Computed values

Crystal  Space group  Case  Method  Remark  Result
Li + Sr system (two neutral atoms in free space)  -  ΔE = E$_{pair}$ − ΣE_atom, lowest electronic state identified  scalar-relativistic PBE0  not checked against measurements  interaction energy at a separation of 1.4 Å 9.312 eV; interaction energy at a separation of 1.5 Å 6.963 eV; interaction energy at a separation of 1.6 Å 5.350 eV; interaction energy at a separation of 1.8 Å 3.383 eV; interaction energy at a separation of 2 Å 2.235 eV; interaction energy at a separation of 2.2 Å 1.462 eV
intermetallic Ni$_2$Al$_3$  No. 164  $\mathrm{H_{i}}$ diffusion  r²SCAN  not checked against measurements  energy barrier to diffusion parallel to the (001) plane uncorrected for zero-point vibrations 0.63 eV; ZPE-corrected diffusion barrier in the (001) plane 0.61 eV
low-density a-InGaZnO$_4$ model with ρ = 5.53 g·cm⁻³  -  In atom (bonded to 6 O; 3.71 Å from the defect) at an O vacancy holding one H (charge +1; as H on metal; the missing O was bonded to 1 In and 2 Zn; nearest metals Zn at 1.5 Å, Zn at 1.6 Å, In at 2.5 Å, Ga at 2.9 Å and Zn at 3.4 Å)  r²SCAN  such values missed their lab check, which had only other elements; a learned potential made the glass; the sign means little, as η is near 1  indium-115 quadrupolar coupling C_Q 152 MHz; asymmetry η$_Q$ of the quadrupole coupling tensor 0.94
freestanding anatase (I41/amd) TiO$_2$ (001) slab with 6 cation layers  -  3 × (NH in place of O) per 57 Å² on each face, 2×2 supercell  r2SCAN+rVV10  not checked against measurements; sensitive to the arrangement of H; the k-mesh can miss a band edge  electron affinity from the bulk CBM, averaged over both surfaces 4.25 eV
clean (0001) surface of cobalt  -  C atom (bonded to H and 2 C, and to 2 Co of the surface) of intact adsorbed acetylacetone (enol), at a coverage of 1.19/nm²  RPBE ΔSCF on r2SCAN+rVV10 geometries  its lab check passed, but had no case like this  binding energy E$_b$ of the carbon 1s level with respect to the Fermi energy after calibration to one experimental line 284.52 eV
gaseous MoF6⁻  -  doublet, anion of: molybdenum hexafluoride  ωB97X-D3(BJ)  -  distance from the Mo centre to the nearest ligand F atom 1.850 Å; max. central atom-ligand distance d(Mo-F) 1.901 Å; F-Mo-F bond angle (min.) 90 degrees; largest F–Mo–F bond angle 180 degrees
amorphous phase of In-Ga-Zn-O with 1:2:1 cation stoichiometry  -  O atom (bonded to 1 In, 1 Ga and 1 Zn; 3.70 Å from the defect) at an O vacancy (charge 0; the missing O was bonded to 3 In; nearest metals In at 1.8 Å, In at 2.0 Å, In at 2.6 Å, Ga at 3.4 Å and Ga at 4.0 Å)  r²SCAN  not checked against measurements; a learned potential made the glass; includes a lasting rearrangement of the glass; with the core hole its sign may differ  O 1s XPS binding energy shift (initial-state approximation) referenced to the mean of all O sites in the defect-free film -0.23 eV; O 1s binding energy shift in the initial-state approximation, relative to the same atom without the defect -0.26 eV
bare Si(100), with buckled dimers (p(2×2))  -  surface Si atom (bonded to 3 Si, and to Pt of the adsorbate; 0.2 Å below the adsorbate-free surface's top heavy atom) beside reacted Pt(MeCp)Me3 (split into C8H13Pt (on Si) and CH3 (on Si)), coverage 0.85 per nm²  HSE06 ΔSCF on r2SCAN+rVV10 geometries  its lab check passed, but had no case like this; other products may be lower  Si 2p3/2 binding energy (referenced to the vacuum level of the adsorbate-free surface, calibrated to one measured line) 103.77 eV; XPS chemical shift of Si 2p3/2 from the substrate component -0.52 eV
a-SiO$_2$ with 4.1 surface OH sites per nm²  -  band of the antisymmetric Si-O stretch of O bonded to C and Si (mixed with the skeletal bend at Si bonded to C and three O; one mode per cell) at the reacting site after the step O-H* + SiPh(OMe)3 → O-SiPh(OMe)2* + MeOH, in-plane cell area of 1.5 nm²  PBEsol  such values missed their lab check in r2SCAN+rVV10; one small patch, and a learned potential made the glass; the product may have lower forms  wave number (harmonic) 818 cm⁻¹
K + Ca system (two neutral atoms in free space)  -  spin-polarized (unrestricted), lowest state found  scalar-relativistic r2SCAN  -  ⟨S²⟩ value at R = 1.1 Å 3.81; ⟨S²⟩ value at R = 1.2 Å 0.75; ⟨S²⟩ value at R = 1.3 Å 0.79; ⟨S²⟩ value at R = 1.4 Å 0.78; ⟨S²⟩ value at R = 1.5 Å 0.78; ⟨S²⟩ value at R = 1.6 Å 0.78
amorphous In-Zn-O with In:Zn = 1:2  -  metal atom (of those within 4 Å) whose 1s level changes most at an O vacancy (charge +2)  LAK ΔSCF on r2SCAN geometries  not checked against measurements; a learned potential made the glass; some sites aren't minima in HSE06; some sites include a lasting rearrangement of the glass  1σ width of the In 3d core-level shift (CLS) distribution for the 4 sites where that species is In 0.17 eV
Sc impurity at the fcc Cu Σ9 (221)[1$\bar{1}$0] symmetric tilt GB  -  substitutional (Cu replaced), solute loading 2.61 atoms per nm²  r2SCAN + Landauer transport  this method missed its lab check on pure metals' clean boundaries; the solute changed the boundary's structure; may not be converged  segregation-induced change in GB specific resistance 0.119 fΩ m²; AR 0.369 fΩ m²; mean probability of electron backscattering at the interface 29.6 %; G/A (Landauer) 0.8021 ×10¹⁵ S/m²
β-Si$_3$N$_4$  No. 176  point defect $\mathrm{Zn_{Si}}$, charge 0, spin 1, about Cs symmetry, nucleus: N with 2 Si at 1.74 to 1.75 Å and 1 Zn at 1.95 Å, with the most spin  HSE06  -  smallest-magnitude principal value of the ¹⁴N hyperfine tensor -3.81 MHz; principal component of A(¹⁴N) with the second-largest magnitude -4.68 MHz; principal ¹⁴N hyperfine coupling constant of largest magnitude 49.3 MHz; core spin-polarisation contribution to the ¹⁴N Fermi contact term -18.0 MHz
amorphous-phase Ga$_2$O$_3$  -  O atom (bonded to 3 Ga; 2.99 Å from the defect) at an O vacancy (charge +2; the missing O was bonded to 3 Ga; nearest metals Ga at 2.1 Å, Ga at 2.1 Å, Ga at 2.3 Å, Ga at 2.7 Å and Ga at 3.1 Å)  HSE06 on r2SCAN geometries  such values missed their lab check; a learned potential made the glass  C_Q (e²qQ/h) of ¹⁷O 4.66 MHz
monoclinic HfO$_2$  -  ($\mathrm{Si_{Hf}}$–$\mathrm{V_{O}}$) defect complex, net charge +1, electron spin 1/2, host O site with 3 bonds to Hf averaging 2.08 Å, symmetry close to C1  PBEsol on HSE06 geometries  this charge is never the stable one  total spin-up minus spin-down population of the Hf atoms 0.63 electrons; total spin-up minus spin-down population of the O atoms 0.36 electrons; total spin-up minus spin-down population of the Si atoms 0.01 electrons
*CHCHCO + *O → *CCHCO + *OH on Ni(111)  -  -  rev-vdW-DF2  -  C-H separation at the saddle point for the dissociating bond 1.45 Å; forming H-O bond distance at the TS 1.24 Å; imaginary frequency of the transition state (magnitude, rigid slab) 1639 cm⁻¹; net adsorbate charge at the transition state from Bader analysis -1.50 e; ΔZPE‡ (forward) -0.15 eV
amorphous In-Ga-O with In:Ga = 3:1  -  O atom (bonded to 3 In at 2.09 to 2.21 Å), non-defective cell, melt-quench realization 3  HSE06 on r2SCAN geometries  such values missed their lab check; a learned potential made the glass  C_Q (e²qQ/h) of ¹⁷O 5.11 MHz
amorphous In-Ga-Zn oxide (In:Ga:Zn = 4:1:1)  -  O atom (bonded to 3 In and 1 Ga; 3.75 Å from the defect) at an O vacancy holding one H (charge +1; as H on metal; the missing O was bonded to 3 In and 1 Zn; nearest metals In at 2.0 Å, In at 2.2 Å, Zn at 2.3 Å, In at 2.4 Å and Zn at 3.2 Å)  r²SCAN  such values missed their lab check; a learned potential made the glass  C_Q (e²qQ/h) of ¹⁷O 2.19 MHz; asymmetry η$_Q$ of the quadrupole coupling tensor 0.46
bare Ru(0001)  -  ordered monolayer of the phosphonic acid C6H7O3P (R-PO(OH)2 → RPO3H* + ½ H2, R = phenyl), 3.97 molecules per nm², 2 per cell  rev-vdW-DF2  not checked against measurements  energy change per molecule on reaction of the gas with the uncoated surface (negative if energy is released) -2.44 eV; areal reaction energy ΔE/A (uncoated surface and gas as reference, ΔE < 0 favorable) -9.7 eV/nm²; substrate work function before coating 5.34 eV
HfO2/SiO2 on Si(001)  -  Si atom (bonded to 1 O at 1.64 Å and 3 Si at 2.43 to 2.56 Å; 1.5 Å from the defect's centre; 0.1 Å into the Si from the Si/SiO2 interface at the channel's lower face) at an O vacancy (charge 0; 1.3 Å into the amorphous SiO2 from the Si/SiO2 interface at the channel's lower face) in a stack  r2SCAN ΔSCF on HSE06 geometries  atoms' shifts narrowly missed their lab check; one small model of the interface; the frozen core made Si's shifts 12% too large in test molecules  Si 2p core-level shift relative to the mean binding energy inside defect-free Si 1.42 eV
interstitial H in amorphous In-Ga-Zn oxide (In:Ga:Zn = 2:1:1)  -  -  DD-PBE0  a learned potential made the glass; not checked against measurements; in r2SCAN it would probably ionise first at some sites  σ(E$_a$,min) over sites for a single metal-to-metal H hop, q = -1 0.30 eV
N on O's site in amorphous In-Ga-Zn oxide (In:Ga:Zn = 2:3:1)  -  at an O site originally bonded to Ga at 1.86 Å, Zn at 2.05 Å, In at 2.10 Å, In at 2.30 Å  r²SCAN  a learned potential made the glass; not checked against measurements, and a related check on crystals missed; a single hole may be bound too weakly; one site in one model  (+1/0) level's depth below the conduction band minimum 0.30 eV; (0/−1) level's depth below the conduction band minimum 0.92 eV; (+1/0) level relative to the valence band maximum 1.05 eV; (0/−1) level relative to the valence band maximum 0.43 eV
gaseous VH4  -  -  ωB97M-V//PBE0-D3(BJ)  -  ground-spin-state multiplicity 2
amorphous In-Ga-Zn oxide (In:Ga:Zn = 2:1:2)  -  In atom (neighbours O at 2.10, 2.12, 2.17, 2.19 and 2.25 Å; nearest metal In at 3.24 Å; 2.22 Å from the defect) at an O vacancy (charge +1; the missing O was bonded to 2 In, 1 Ga and 1 Zn; nearest metals Zn at 1.9 Å, In at 2.2 Å, Ga at 2.4 Å, In at 2.6 Å and Zn at 3.1 Å)  HSE06 on r2SCAN geometries  not checked against measurements; a learned potential made the glass; it may ionize in a larger cell; this method's Ga and In couplings were 30 to 70% too small in two measured radicals; the isotropic part lacks core polarization; this form is never the stable one in HSE06  Fermi contact term for ¹¹⁵In 628 MHz; ¹¹⁵In HFCC (smallest-magnitude principal component) 614 MHz; middle eigenvalue of the In-115 hyperfine matrix (ordered by magnitude) 616 MHz; ¹¹⁵In hyperfine interaction along the principal axis of strongest coupling 655 MHz
4H-SiC  -  point defect $\mathrm{Nb_{Si}}$, 4H structure, k site of the Si sublattice, defect charge +1, phonon-carrier scattering excluded, isotropic average  PBEsol (partly with r2SCAN force constants) + T-matrix and Boltzmann transport  the same calculation in r2SCAN missed its lab check on dopants that give free carriers; the defect's scattering is probably a little low; from a small supercell, whose images affect the defect strongly  300 K lattice thermal conductivity at a defect density of 1E17 cm-3 421 W/(m·K); phonon thermal conductivity at 300 K and a defect density of 1 × 10¹⁸ cm⁻³ 392 W/(m·K); κ$_L$ at 300 K with 1 × 10¹⁹ defects/cm³ 298 W/(m·K); lattice thermal conductivity κ$_L$ (300 K, 1e20 defects/cm³) 159 W/(m·K)
the aqueous equilibrium [Fe(H2O)6]³⁺ + C3H6NO3⁻ ⇌ [Fe(C3H6NO3)(H2O)4]²⁺ + 2 H2O  -  ligand, in any protonation state: L-serinate  r2SCAN-D4/SMD//B3LYP-D4 with no outer waters  the same calculation in ωB97M-V/SMD missed its lab check; the method's mean absolute error on like measurements is 8.8 log units  log stability constant (log₁₀ K) at 25 °C 28.5
gaseous IrCl3(OH)  -  name: trichloro(hydroxo)iridium  ωB97X-D3(BJ)  -  Hirshfeld charge on Ir 0.41 e; lowest Hirshfeld (stockholder) charge at any one chlorine centre -0.13 e; highest q$_{Hirshfeld}$ among the Cl atoms -0.07 e; q$_{Hirshfeld}$(OH) -0.09 e; spin population (Hirshfeld) of the iridium atom 1.90; lowest Hirshfeld spin population among the chlorine atoms 0.21
bare molybdenum(110)  -  reaction MoO2Cl2 → MoOCl2* + O* at a full inhibitor layer of HCOOH (bound by HCOOH → CHO2* + ½ H2; 7.2 per nm²), 1.54 nm² surface unit cell, gas-phase pressure of 10 Pa  transition-state theory on rev-vdW-DF2//r2SCAN+rVV10  not checked against measurements; from a constrained structure, not a true saddle; the adsorbed precursor is ionized, so this holds only at about one per cell; with estimated vibrations  activation energy for reaction out of the adsorbed state from the Arrhenius equation at 400 °C 0.62 eV; log10 of the first-order rate constant for reaction of the adsorbed species, in s⁻¹, at 400 °C 6.8; log10 of the site-normalised forward rate (s⁻¹) at 400 °C, reverse step neglected -1.8
GaN (gallium nitride)  No. 186  Bi_N at the (11$\bar{2}$0) prismatic stacking fault, R = 1/2[1$\bar{1}$01], q = 0  HSE06 on r2SCAN geometries  not checked against measurements  segregation energy at the site closest to the fault plane (negative = bound) -1.276 eV
gaseous Mo(C4H6)(CO)  -  name: (butadiene)(carbonyl)molybdenum  PBE0-D3(BJ)//ωB97X-D3(BJ)  not checked against measurements  vertical IP 6.83 eV; VEA 0.75 eV
clean (010)-oriented NiSi surface (Pnma convention, b shorter than a and c)  -  Si atom (bonded to 2 H and N, and to 2 Ni and Si of the surface) of intact adsorbed SiH3(NiPr2), at a coverage of 0.89/nm²  PBEsol ΔSCF on r2SCAN+rVV10 geometries  not checked against measurements; the thin slab distorts; the surface is metastable, as it has a lower form  Si 2p3/2 core-level shift (CLS) referenced to Si coordinated by 3 H and N in gas-phase SiH$_3$(NiPr$_2$), aligned to the vacuum level by adding the adsorbate-free surface's work function -0.76 eV
Cd + Te system (two neutral atoms in free space)  -  spin-polarized (unrestricted), lowest state found  scalar-relativistic Hartree-Fock  unlike r2SCAN's  net number of unpaired spins at a separation of 0.4 Å 2; net number of unpaired spins at a separation of 0.45 Å 2; net number of unpaired spins at a separation of 0.6 Å 4; net number of unpaired spins at a separation of 0.9 Å 2; net number of unpaired spins at a separation of 2.4 Å 2; net number of unpaired spins at a separation of 2.6 Å 2